Calculated properties

hcp lanthanum metal, +1.2% uniaxial strain along [11-20] by r2SCAN+D3(BJ) => N(E) within ~0.2 eV of E_F 1.823 states/eV per atom, average v_F 3.684 10⁵ m/s, strain energy per atom 0.616 meV per atom, uniaxial stress (tension positive) 0.458 GPa
Ge2MoNi3Si2 in Pm, on the lattice of CoNi3Ge2Si2 by optB88-vdW => N(E) within ~0.2 eV of E_F 0.465 states/eV per atom
GeMo2PbTe6 in R3, +3% biaxial strain in the (0001) plane by LDA (VWN) => N(E) within ~0.2 eV of E_F 0.591 states/eV per atom, spin polarization ratio near the Fermi energy 31.68 %, maximum site-projected spin moment 1.584 Bohr magnetons
HfO6RuSr2 in I4/m, -2% biaxial strain in the (100) plane by PBE => N(E) within ~0.2 eV of E_F 0.272 states/eV per atom, spin polarization ratio near the Fermi energy -97.45 %, maximum site-projected spin moment 1.396 Bohr magnetons, strain energy per atom 10.98 meV per atom, average in-plane stress (tensile positive) -6.720 GPa
Bi2In2Ni3 in C2/m, +3% biaxial strain in the (100) plane by AM05 => N(E) within ~0.2 eV of E_F 0.568 states/eV per atom
PtRu3 in R-3m, -1.5% uniaxial strain along [1-100] by PBEsol => N(E) within ~0.2 eV of E_F 0.994 states/eV per atom, average v_F 5.179 10⁵ m/s, strain energy per atom 5.289 meV per atom, uniaxial stress (tension positive) -8.187 GPa
Co2Pd in P4/mmm by WC => N(E) within ~0.2 eV of E_F 1.761 states/eV per atom, average v_F 2.305 10⁵ m/s, spin polarization ratio near the Fermi energy -84.57 %, maximum site-projected spin moment 1.972 Bohr magnetons
B1 chromium(III) nitride by revPBE (remark: not the ground state; doubtful) => N(E) within ~0.2 eV of E_F 1.104 states/eV per atom
Se4SnTi, nanosheet by revPBE (remark: doubtful) => N(E) within ~0.2 eV of E_F 0.199 states/eV per atom
MoN2Nb in P-6m2 by SCAN => N(E) within ~0.2 eV of E_F 0.391 states/eV per atom
CNTa2 in P3m1, -1% biaxial strain in the (0001) plane by r2SCAN+D3(BJ)-ATM => N(E) within ~0.2 eV of E_F 0.526 states/eV per atom, average v_F 3.721 10⁵ m/s, strain energy per atom 2.600 meV per atom, average in-plane stress (tensile positive) -3.090 GPa
LiPt in P-6m2 by r²SCAN => N(E) within ~0.2 eV of E_F 0.293 states/eV per atom, average v_F 9.236 10⁵ m/s
B2 AuZn in Pm-3m, at 5 GPa by PBEsol => N(E) within ~0.2 eV of E_F 0.228 states/eV per atom, average v_F 15.30 10⁵ m/s, melting temperature 1026 K [experimental value: AuZn (Pm-3m) at ambient pressure: melting point 760 °C]
antiperovskite BInSc3 in Pm-3m, at 6 GPa by r²SCAN => N(E) within ~0.2 eV of E_F 0.882 states/eV per atom
NdPd2Si2 in I4/mmm, +2.4% biaxial strain in the (001) plane by PBEsol (remark: doubtful: the run may have ended in a false, metastable or unconverged electronic or spin state) => N(E) within ~0.2 eV of E_F 3.395 states/eV per atom, spin polarization ratio near the Fermi energy 83.11 %, maximum site-projected spin moment 3.020 Bohr magnetons, strain energy per atom 52.81 meV per atom
HfZr3 in Pmmm by PBE => N(E) within ~0.2 eV of E_F 1.531 states/eV per atom, average v_F 3.670 10⁵ m/s